DFT results

[r²SCAN and HSE06] SrCaCuF₆ (space group P3̄1c, #163): static dielectric constant = 8.0
[r²SCAN+U] iron oxyfluoride (FeOF) (space group Pmn2₁, #31): highest phonon frequency = 767 cm-1, highest longitudinal phonon frequency at gamma = 760 cm-1, mean phonon frequency = 332 cm-1, Debye temperature of the mean phonon frequency = 637 K, widest phonon gap = 0 cm-1, zero point energy = 61.8 meV/atom
[DFT-r2SCAN] BaAl2GeS6 (space group P1), at 600 K: lattice thermal conductivity within one 100 nm grain (a) = 0.55 W/(m K), lattice thermal conductivity within one 100 nm grain (b) = 0.55 W/(m K), lattice thermal conductivity within one 100 nm grain (c) = 0.58 W/(m K)
[r²SCAN+U] FeRuO₄ (space group P2₁/c, #14): magnetic moment = 0.00 μB/atom